Computed values

| Formula | Space group | Case | Functional | Remark | Result |
|---|---|---|---|---|---|
| CdHgSSe | P3m1 | - | PBE+D3 | - | computed VBM–CBM gap 0.2 eV |
| Ta8Nb2C5 | C2/m | - | PBE | doubtful: it includes the strain energy of another functional's geometry | ΔE$_f$ -0.6 eV/atom |
| TaMoS$_2$Te$_2$ | P3m1 | at 1 GPa | PBE+D3(BJ) | - | volume strain ε$_V$ -1.842 % |
| ScB$_5$N$_6$ | P$\bar{6}$2m | - | PBE0 | - | computed minimum vertical band gap 4.572 eV |